DFT results

CaPdBi (Pnma, no. 62), (100) surface plane, 7.4 Å film by GGA-PBEsol => γ_surf 0.93 J m-2
BaZnO2 (P3121) by MACE-MPA-0 (machine-learned potential) => bulk elastic modulus 79 GPa
BaLa2Ru6Sb6 (Fmmm) by GGA-PBEsol (remark: doubtful: it relaxed to a cell whose proportions differ from the given one's by over 8%) => ΔEf -0.44 eV atom⁻¹
Ni5Ga6 (C2/m, no. 12) by GAM => DOS within ~0.4 eV of EF 0.415 states/eV per atom
Sb4Te3 (R-3m, no. 166) by r2SCAN+D4 (remark: doubtful: it includes the strain energy of another functional's geometry) => ΔEf -0.08 eV atom⁻¹
SnSbAs2 (R3m, no. 160) by optB86b-vdW (remark: doubtful: the average over energy may be far from the value at the Fermi level itself, and can even change the other way) => DOS within ~0.4 eV of EF 0.420 states/eV per atom
Fe2RhAu (I4/mmm, no. 139) by PET-OMat-S (machine-learned potential) => bulk elastic modulus 149 GPa
TiNbMoCo (Imm2, no. 44), (010) surface plane, 8.5 Å film by AM05 => DOS within ~0.2 eV of EF 1.153 states/eV per atom
LaRuSn (C2/m, no. 12) by GGA-PBEsol => DOS within ~0.2 eV of EF 0.457 states/eV per atom, modulus of rigidity (Hill average) 38.20 GPa, VRH-averaged elastic modulus E 99.22 GPa, ν_VRH 0.299, longitudinal wave speed cL in a polycrystal 3.946 km s⁻¹, isotropic aggregate VS 2.114 km s⁻¹
Cr2Se2ClI (Pmm2), sheet, 2 layers by r2SCAN+rVV10 (remark: doubtful) => ionization potential 6.44 eV
KNaTl2O2 (Cm, no. 8), (010) surface plane, 7.1 Å film by WC => conduction band minimum below the vacuum level 1.94 eV
IrB2 (Pmmn, no. 59), (100) surface plane, 7.8 Å film by GGA-PBEsol => E_vac − EF 5.25 eV